Computed values

- orthorhombic TaNb2CN2 (No. 71), neutral C vacancy, 30-atom supercell, elemental reference states: PBEsol formation energy 0.52 eV
- tetragonal ordered Cd0.5Zn0.5Te (No. 122), (110) facet, 8.9 Å thick film: PBE+D2 electron affinity 3.54 eV
- orthorhombic PtPd2Ni3Si3 (No. 38), (010) facet, 5.3 Å thick film: PBE mean distance to the nearest neighbour 2.339 Å, distance between the film's outermost nuclei 3.953 Å, shortest distance between two atoms 2.296 Å
- 2H-PbI2 (P-3m1), sheet, 1 layer: r²SCAN+rVV10 ionization potential 6.65 eV
- hexagonal CrTaSe4 (No. 187), neutral Ta vacancy, calculated in a cell of 24 atoms: PBEsol (remark: doubtful) density of states within about 0.4 eV of the Fermi level 0.377 states/eV per atom
- monoclinic Al8Te3Se3S2 (No. 6): PET-OMAD-S+D3(BJ) (machine-learned potential) formation energy -0.49 eV/atom
- zinc blende gallium antimonide: PBEsol longitudinal speed of sound in a polycrystal 4.055 km/s, transverse speed of sound in a polycrystal 2.339 km/s, elastic Debye temperature 252.9 K [experimental value: longitudinal speed of sound = 4.3 km/s, transverse speed of sound = 2.52 km/s, Debye temperature = 266 K (zincblende, 300 K)]
- AlInPAs (Pm): PBEsol volume 24.0 Å³/atom